Computed values

With r²SCAN, we obtain for Ti5Zn4Al [P4/mmm] an energy of formation of -0.30 eV/atom. Calculations on iron cobalt silicide (FeCo6Si3) [P21/m, #11] with r²SCAN yield a mean Bader basin volume (Fe) of 10.2 Å³, a mean Bader basin volume (Co) of 10.9 Å³ and a mean Bader basin volume (Si) of 10.4 Å³. With r2SCAN+rVV10 shifted to the HSE06 gap, we obtain for barium lead chloride (BaPb2Cl6) [P-31m, #162] an onset of direct absorption at 1 per μm of 4.98 eV, a computed onset above band gap of 0.41 eV, an onset of direct absorption at 10 per μm of 5.30 eV, a direct absorption at 589 nm of 0.00 per μm and an efficiency of an ideal solar cell 0.5 μm thick by direct absorption of 0.0 %. With HSE06, we obtain for francium rubidium silver fluoride (Fr2RbAgF6) [Fm-3m, #225] a computed least direct gap of 3.10 eV and a computed band gap with spin-orbit coupling of 3.08 eV. With r²SCAN, we obtain for calcium rhodium tin germanide (Ca2RhSnGe) [C2/m, #12] a states at Fermi level with spin-orbit coupling of 0.53 per eV per atom. With r²SCAN, we obtain for the Mössbauer signal from 119Sn nuclei in Sc-Al-Sn compound Sc5Al2Sn [I4/mcm, #140] an isomer shift against CaSnO3 or SnO2 (Sn) of 1.70 mm/s, a quadrupole splitting (Sn) of 0.43 mm/s, a field gradient Vzz (Sn) of -5.22 ×10²¹ V/m² and a field gradient's asymmetry (Sn) of 0.00. Calculations on La4COS2 [P2/m, #10] with r²SCAN yield a plasma frequency of 3.56 eV, a rms Fermi velocity of 5.20 ×10⁵ m/s, a resistivity times mean free path of 21.5 ×10⁻¹⁶ Ω m², a lowest plasma frequency of 3.37 eV, a highest plasma frequency of 3.85 eV and a resistivity times mean free path along best axis of 18.7 ×10⁻¹⁶ Ω m². Calculations on Sc3Ir4Al [Pmmm] with r²SCAN yield an absorption of a small sphere in water (400 to 700 nm) of 19 μm²/μm³ and an absorption of a small sphere in water (700 to 1350 nm) of 4.7 μm²/μm³.